HSE06 on r²SCAN geometries run on amorphous In-Zn mixed oxide with a molar In-to-Zn ratio of 1:2, O atom (bonded to 2 In and 2 Zn at 1.96 to 2.26 Å), defect-free, melt-quenched sample 2 (remark: such values missed their lab check; a learned potential made the glass) finished: ¹⁷O C_Q = -3.29 MHz
r²SCAN ΔSCF run on amorphous InGaZnO_x (In/Ga/Zn molar ratio 1/1/4), In atom (with a share of the trapped electrons; neighbours O at 2.15, 2.17, 2.27, 2.36 and 2.53 Å; nearest metal In at 2.90 Å; 3.18 Å from the defect) at interstitial H (charge -1; as a hydroxyl; nearest metals Zn at 2.2 Å, Zn at 2.7 Å, In at 2.7 Å, Zn at 2.7 Å and Zn at 2.8 Å) (remark: not checked against measurements; a learned potential made the glass; it may ionize in a larger cell; metals trap two of the electrons, and in HSE06 such forms are almost never as stable as charge +1; without the cell's charged background, about 0.2 eV higher per unit of positive charge) finished: In 3d core-level shift (CLS) from the mean In binding energy in the pristine film = -0.54 eV
PBE0-D3(BJ)//ωB97X-D3(BJ) run on gas-phase dissociative ionization e⁻ + ZrCl3(OPh) → ZrCl2(OPh) + Cl⁺ + 2 e⁻ (remark: not checked against measurements) finished: thermodynamic energy threshold E_thr at 0 K = 17.92 eV
scalar-relativistic r²SCAN run on an isolated pair of neutral F and Cu atoms, lowest electronic state found, relative to the separate atoms (remark: not checked against measurements) finished: V(r = 1 Å) = 29.17 eV, V(r = 1.1 Å) = 14.64 eV, V(r = 1.2 Å) = 5.938 eV, V(r = 1.3 Å) = 0.885 eV, V(r = 1.4 Å) = -1.935 eV, V(r = 1.5 Å) = -3.411 eV
PBE0-D3(BJ) run on gas-phase reaction Hf(OMe)3(OEt) → Hf(OMe)3 + OEt (remark: not checked against measurements) finished: bond dissociation enthalpy at 298 K = 462.6 kJ mol⁻¹, entropy change of the reaction at 298 K and 1 bar = 208 J/(mol K)
r²SCAN+rVV10 run on monoclinic (P21/c) HfO2 with Sc on 6.25% of the cation sites and compensating vacancies on 1.56% of the O sites, clamped to the polar phase's (111) plane at -1% biaxial strain, in its own lowest orientation, one quasi-random Hf30Sc2O63 cell (remark: not checked against measurements; the monoclinic phase is strongly distorted) finished: shortest edge length of the pseudo-cubic unit cell = 5.037 Å, intermediate pseudocubic lattice constant = 5.148 Å, longest pseudocubic lattice constant = 5.347 Å
LAK + Landauer transport run on S at the asymmetric 52.2° grain boundary (3 -4 0)/(2 -11 10) (Σ75) in bcc Mo, lowest arrangement found, 2.69 solute atoms per nm² (remark: the same calculation in r2SCAN missed its lab check on pure metals' clean boundaries) finished: RA_doped − RA_clean = 0.166 fΩ m², resistance–area product (RA) = 1.16 fΩ m², average reflection probability R for electrons incident from the (3 -4 0) grain = 57.3 %, average reflection probability R for electrons incident from the (2 -11 10) grain = 56.6 %, Landauer conductance per unit area = 0.4890 ×10¹⁵ S/m²
detailed balance with unit sticking on optB88-vdW//rev-vdW-DF2 run on cyclo[CH(CH3)CH2CH2CH2CH2]* on Ru(0001) (remark: the same calculation in rev-vdW-DF2 missed its lab check on binding energies) finished: log10 of the rate constant for desorption in s⁻¹ at 200 °C = 7.6, log10 of the rate constant for desorption in s⁻¹ at 300 °C = 9.2, log10 of the rate constant for desorption in s⁻¹ at 400 °C = 10.3